Computed values

* Sn$_8$AuNi in C222, -2.4% (100) biaxial strain: PBEsol volume per atom 23 Å³ per atom